Simulation summary

Compound & Space group & System & Method & Remark & Result \\
\hline
delafossite copper gallium oxide & No. 166 & - & r2SCAN meta-GGA & - & high-frequency dielectric constant ε_∞ 5.47; min ω_opt(Γ) 133 cm-1; highest Γ-point phonon frequency including LO–TO splitting 755 cm-1; mean wavenumber of the polar vibrational modes 405 cm-1 \\
cadmium cyanamide (CdCN2) & No. 166 & - & HSE06 hybrid DFT & without LO-TO splitting & highest-frequency Γ mode without LO–TO splitting 2054 cm-1 \\
Ti2BeSi & No. 38 & - & r2SCAN meta-GGA & - & net spin moment 0.00 μB/atom \\
RhPd2H2 & No. 139 & - & r2SCAN meta-GGA & - & formation energy per atom 0.04 eV per atom \\
CsKHfCl6 & P21/m & - & HSE06 hybrid DFT & - & computed direct gap E_g^dir 5.48 eV \\
SrMgBiSb & No. 129 & - & r2SCAN meta-GGA & - & net spin moment 0.00 μB/atom \\
lead hexaselenohypodiphosphate (Pb2P2Se6) & No. 148 & - & r2SCAN+rVV10 & - & mean atomic volume 27.8 Å³/atom \\
Ti3Nb3HgIn & No. 25 & - & linear response in PBEsol & - & λ_ep 0.54 \\
CaNiO2 & No. 227 & - & r2SCAN+U & - & electron DOS mass 4.86 mₑ; minimum CB to CB+1 separation ΔE_min around the CBM 0.00 eV; effective electron mass m_n* in the direction of lowest mass 2.62 mₑ; m*_e along the heaviest axis 2.62 mₑ; energy of the next band above the CBM at the same k-point, relative to the CBM 0.02 eV; DOS effective mass m_d* for holes 7.62 mₑ \\
Bi2In2TeSe5 & No. 160 & - & HSE06 with spin-orbit coupling & - & fraction of the CBM spin texture along a single axis (HSE06) 50 %; HSE06 spin splitting at the conduction band minimum 183 meV; E_g (HSE06+SOC) 0.26 eV; HSE06 VB-edge uniaxial spin fraction 50 %; HSE06 spin splitting at the valence band maximum 202 meV; HSE06 conduction-band-edge Rashba constant 1.88 eV Å \\
ordered LaAs0.25P0.75 & No. 221 & temperature: 300, doping: 20 & scattering in proportion to the density of states in r2SCAN with spin-orbit coupling & - & thermoelectric power for 10²⁰ electrons/cm³ at 300 K assuming a relaxation time inversely proportional to the density of states -31 μV K⁻¹; S (p = 10²⁰ cm⁻³, T = 300 K, τ⁻¹ ∝ DOS) 42 μV K⁻¹ \\
TlCuThTeSe2 & No. 63 & - & r2SCAN meta-GGA & - & high-frequency dielectric constant ε_∞ 7.97 \\
lead hafnate (PbHfO3) & No. 55 & - & r2SCAN meta-GGA & - & energy relative to competing phases 19 meV atom⁻¹ \\
Lu3ScPd4 & No. 229 & wavelength: 633, thickness: 10 & PBEsol, from the optical spectrum & - & intraband plasma frequency 6.69 eV \\
Pt3Ge & No. 140 & - & r2SCAN meta-GGA & - & planar-surface α_s 42 %; −ε′/ε″ (800 nm) 0.00; 800 nm reflectivity 60 %; T_vis (daylight, 10 nm thick film) 15 %; difference in reflectivity between polarization directions at a wavelength of 800 nm 5 points; median-to-maximum ratio of the plasma frequencies along the three principal axes 1 \\
Li2MgB2 & No. 187 & - & linear response in r2SCAN & - & λ_ep 0.45 \\
ordered Rb0.5Li0.5Br & No. 63 & - & r2SCAN meta-GGA & - & D_calc 3.31 g/cm^3; energy relative to competing phases -1 meV atom⁻¹; energy of cohesion 3.12 eV per atom \\
LiClF2 & No. 5 & - & r2SCAN+rVV10 & - & D_calc 2.38 g/cm^3; energy of cohesion 2.96 eV per atom \\
lead(IV) sulfide (PbS2) & No. 140 & - & r2SCAN meta-GGA & - & D_calc 6.30 g/cm^3; energy relative to competing phases 45 meV atom⁻¹; energy of cohesion 3.31 eV per atom \\
ThMg2 & P63/mmc & - & isotropic Eliashberg theory in PBEsol & - & superconducting critical temperature T_c from the isotropic Eliashberg equations 3.1 K \\
CdClF & No. 129 & - & r2SCAN meta-GGA & - & D_calc 5.36 g/cm^3; energy relative to competing phases 76 meV atom⁻¹; energy of cohesion 2.94 eV per atom \\
Sc5Rh2In4 & Pbam & - & r2SCAN meta-GGA & - & mean atomic volume 20.5 Å³/atom \\
Sr4N2IF & R-3m & - & HSE06 hybrid DFT & - & computed direct gap E_g^dir 2.68 eV \\
LiBiS2 & No. 166 & - & r2SCAN meta-GGA & - & net spin moment 0.00 μB/atom \\
Y3Au2 & P4/mbm & - & DFT (PBEsol) & - & net spin moment 0.00 μB/atom \\
KBaLaTi3O9 & No. 8 & - & r2SCAN meta-GGA & - & formation energy per atom -3.36 eV per atom \\
Hg3AsS4Cl & No. 186 & - & HSE06 hybrid DFT & - & computed direct gap E_g^dir 2.72 eV \\
ZrBi2 & I4/mcm & - & anisotropic Eliashberg theory in PBEsol & - & T_c obtained by solving the anisotropic Eliashberg equations 0.0 K \\
(C4H5O2N3)(NH3) & No. 1 & - & the Bethe-Salpeter equation (on r2SCAN's bands) & - & S_1 exciton binding energy (BSE) 1.644 eV; first bright exciton energy above S_1 0.000 meV; total oscillator strength of the first bright excitonic transition 1.00 per nm³; f_osc (first bright exciton, optimal polarization) 3.0 per nm³; singlet-triplet splitting of the lowest excitons 1547.3 meV \\
Zr5Pb3N & No. 193 & - & r2SCAN meta-GGA & - & mean atomic volume 20.6 Å³/atom \\
AgH3F4 & C2/m & - & r2SCAN+D4 & - & D_calc 3.17 g/cm^3 \\
Sc2ZrP2H2 & No. 166 & - & r2SCAN meta-GGA & - & net spin moment 0.00 μB/atom \\